crystal; symmetry; system; lab value; functional; result
As2Te3; -; 2D slab; -; TPSS; calculated direct band gap 0.894 eV
alpha-LiGaO2; -; +2.4% strain along [11-20], no Poisson relaxation; -; DFT (PBEsol); average electron effective mass 0.39 m₀
Al2Se3; R-3c; -; Al2Se3 (defect wurtzite, P63mc): band gap = 3.1 eV (300 K); HSE06@PBE; calculated direct band gap 2.295 eV
Ga2BAs3; P3m1; at 1 gigapascals; -; AM05; calculated band gap Eg 0.30 eV